First-principles data

When GdHO2 in P21/m is calculated with OFR2, the net moment is 1.8 μB per atom.